With DFT (r2SCAN), we obtain for an As dangling bond (backed by two Ga and one As) with added F near the interface of Al2O3 on As-terminated GaAs(001) (1.2 Å into the GaAs from interface 2, the lower As-terminated (001) face of GaAs against Al2O3) (remark: one site in one model; shallow levels aren't counted; a lower structure may be missing; the passivant doesn't stay bonded at the defect; the defect moves or rebonds away from this site; its depth differs with its charge) an equilibrium charge state with E_F = E_VBM of GaAs of 0.00 e and a charge state with the lowest formation energy for E_F at the CBM of GaAs of -2 e.